When the (10-10) surface of wurtzite GaAs [P63mc] (6.9 Å film) is calculated with revPBE+D3(BJ), the EA is 3.63 eV. In the lab, GaAs (F-43m) shows an electron affinity of 4.07 eV (p-type).

We ran GGA-PBE on a (110)-oriented D03 Mn₃Si surface (6.0 Å thick layer) and found that its electron work function is 4.63 eV.